1. RbSb(001) slab (#19), 12.7 Å thin film: PBEsol ionization potential (IP) 2.29 eV
2. ordered Cs0.4Li0.6At(010) slab (#12), 7.2 Å thin film: r2SCAN ionization potential (IP) 5.26 eV
3. ordered AlP0.5Sb0.5(110) slab (#122), 6.2 Å thin film: LDA ionization potential (IP) 5.39 eV
4. ordered Cd0.5Hg0.5S(11-20) slab (#156), 10.4 Å thin film: LDA ionization potential (IP) 5.82 eV